DFT results

formula & system & method & remark & initial-state coadsorption energy E_coads for both molecules (negative values indicate binding) [eV] & energy of reaction between the separated reactants and the separated products [eV] & final-state energy before desorption, relative to the separated reactants [eV] & desorption energy (E_des) of both product molecules [eV] \\
\hline
amorphous SiO2 with 4.1 OH per nm² & etch step (*O)SiF3 + HF(g) + H2O(g) → *OH + H2O(g) + SiF4(g) (HF breaking the last Si-O back bond, with H2O as the proton's relay; once the site has reacted with 1 HF), at a site where one Si atom starts bonded to F at 1.56, F at 1.57, F at 1.57, O at 1.59 Å, 1.45 nm² cell & ωB97M-V//r2SCAN+rVV10 & not checked against measurements; one patch of a glass that a learned potential made; one site of one small amorphous model; the surface is metastable, as it has a lower form & -1.21 & -0.08 & -0.97 & 0.89 \\